DFT results

Crystal; Symmetry; Case; Method; Result
orthorhombic Ti3IrO; Pnma, #62; (100) face; DFT (r2SCAN); WF 2.97 eV
orthorhombic Ti2Ge; Pnma, #62; O interstitial defect (O(i)); DFT (r2SCAN); "binding energy for single-O insertion 3.93 eV; excess volume of the cell with one added O atom over the pristine cell 4.5 Å^3; M_tot(host cell + one O atom) − M_tot(host cell) 2.84 Bohr magnetons"
cubic TiAuIn; F-43m, #216; -; DFT (r2SCAN); theoretical energy gap 0.53 eV
FeNi2Pd3; Cmmm; -; DFT (r2SCAN); mean atomic volume 13.1 Å^3/atom